r²SCAN predicts that melt-quenched amorphous 68ZnO·32SnO₂ (remark: a learned potential made the glass) has a dielectric constant κ (static) of 15.517.
r²SCAN gives melt-quenched amorphous Si₀.₉₁B₀.₀₉O₀.₂₀₆N₁.₁₆₆ (remark: a learned potential made the glass) a dielectric constant κ (static) of 7.586.
r²SCAN predicts that melt-quenched amorphous 34.2Al₂O₃·48.3TiO₂·17.4HfO₂ (remark: a learned potential made the glass) has a dielectric constant κ (static) of 14.497.
r2SCAN+rVV10 gives melt-quenched amorphous Ge₁₅Te₄₅Se₄₀ (remark: a learned potential made the glass) a static dielectric constant κ of 20.5.
r²SCAN gives melt-quenched amorphous Ge₇Se₉₃ (remark: a learned potential made the glass) a dielectric constant κ (static) of 7.906.
r²SCAN predicts that melt-quenched amorphous Si₀.₅₈Mg₀.₄₂O₁.₀₃₅N₀.₃₆₄ (remark: a learned potential made the glass) has a dielectric constant κ (static) of 8.115.
r²SCAN predicts that melt-quenched amorphous Al₀.₄₂Ba₀.₃₄B₀.₂₄O₁.₁₂₂N₀.₁₃₉ (remark: a learned potential made the glass) has a dielectric constant κ (static) of 11.178.
r²SCAN predicts that melt-quenched amorphous Ge₃₄Te₂₉S₃₇ (remark: a learned potential made the glass) has a dielectric constant κ (static) of 12.069.
r²SCAN predicts that melt-quenched amorphous Si₀.₆₅B₀.₂₉Y₀.₀₆O₀.₉₅₁N₀.₅₈₃ (remark: a learned potential made the glass) has a dielectric constant κ (static) of 6.122.
r²SCAN predicts that melt-quenched amorphous 86.4SiO₂·10.2Al₂O₃·3.4B₂O₃ (remark: a learned potential made the glass) has a dielectric constant κ (static) of 4.313.
r²SCAN gives melt-quenched amorphous 36.2Al₂O₃·55.1SrO·8.7La₂O₃ (remark: a learned potential made the glass) a dielectric constant κ (static) of 12.358.
r²SCAN predicts that amorphous In72Ga23Zn5 oxide (remark: a learned potential made the glass) has a dielectric constant κ (static) of 14.517.
r²SCAN predicts that amorphous Al70B30 oxide (remark: a learned potential made the glass) has a dielectric constant κ (static) of 6.734.
r²SCAN predicts that amorphous Si75N25 at 2.651 g/cm³ (remark: a learned potential made the glass) has a dielectric constant κ (static) of 16.231.
r²SCAN gives melt-quenched amorphous 47.3ZnO·18.3Ta₂O₅·34.3TiO₂ (remark: a learned potential made the glass) a dielectric constant κ (static) of 20.691.
r²SCAN predicts that amorphous Ge28S52Se20 (remark: a learned potential made the glass) has a dielectric constant κ (static) of 6.327.